[HSE06-D3(BJ)//r2SCAN+rVV10] hydroxylated m-HfO₂(1̄11) surface with 2.3 nm⁻² terminal and 2.3 nm⁻² bridging OH, reaction O-H* + BBr3 → O-BBr2* + HBr (first ligand exchange), lateral cell size 1.31 nm² (remark: not checked against measurements): final-state energy with the by-product desorbed, referenced to the isolated reactants = -1.12 eV, reaction energy ΔE at the best site sampled, with reactants and products at infinite separation = -2.74 eV